Simulation summary

Ru at the Al site of the Σ11 (113) symmetric tilt grain boundary about [1-10] in L1₂ Al3Sc (with 0.9 solute atoms per square nanometre) was studied in RPBE (remark: not checked against measurements; the solute's site lies off the boundary plane), where its segregation energy from the same sort of site in bulk Al3Sc (negative if bound) at the most stable site equals 0.17 eV.